Simulation summary

compound & symmetry & method & result \\
\hline
monoclinic Bi$_3$Sc$_6$Sb$_2$Te & C2/m, monoclinic & r2SCAN+rVV10 & unscreened plasma energy of free electrons 3.07 eV; least unscreened plasma energy over polarisations 2.99 eV; lowest plasmon 15.70 eV; sunlight absorbed by an opaque piece 57 %; daylight through a 10 nm film 29 %; width of hyperbolic range 0.00 eV \\
tetragonal PtPdMnMg & I$\bar{4}$m2, tetragonal & r2SCAN meta-GGA & states at the Fermi level 0.22 per eV per atom \\
monoclinic C$_{17}$H$_{13}$NO$_4$ & P2$_1$, monoclinic & r2SCAN+rVV10 & electrons per atom (filled shells, N 2p) 3.5; band centre from the valence band top (filled shells, N 2p) -6.33 eV \\
monoclinic rubidium dichromate & C2/c, monoclinic & HSE06 hybrid DFT & computed least direct gap 4.32 eV; computed band gap with spin-orbit coupling 4.31 eV \\